Computed values

formula, space group, system, method, remark, substitution energy E_sub [eV]
hexagonal ZrPtSi, "P6₃mc, no. 186", "substitutional Cu impurity at the Pt site, 1 in 12", hybrid DFT (HSE06), -, 2.10
Ti₃C₂Si MAX phase, -, "substitutional Be impurity at the Si site, 1 in 8", hybrid DFT (HSE06), -, 1.25
trigonal Cs₂Sb₂Al₂O₇, "P3̄m1, no. 164", "substitutional Ba impurity at the Cs site, 1 in 6", SevenNet-l3i5 (machine-learned potential), -, -1.81
tetragonal Pd₃Ni₃GeSi₅, "P4mm, no. 99", "substitutional Pt impurity at the Ni site (site 2 of 3), 1 in 12", SOGGA, doubtful: it includes the strain energy of another functional's geometry, -0.32
CaNb2Ru3, P4/mmm, "Ir substituting for Ru (14-fold site), 1 in 12", MACE-MPA-0 (machine-learned potential), -, -0.10
trigonal InGa₃Al₂N₆, "P3m1, no. 156", "substitutional Hg impurity at the Ga site (site 1 of 3), 1 in 12", DFT-LDA, doubtful: it includes the strain energy of another functional's geometry, 4.70
CaSc2O4, Cmcm, "Na substituting for Ca, 1 in 6", DFT (r2SCAN), -, 4.98
Al4PAs3, P3m1, "Si substituting for As (site 2 of 3), 1 in 12", DFT (r2SCAN), -, 2.40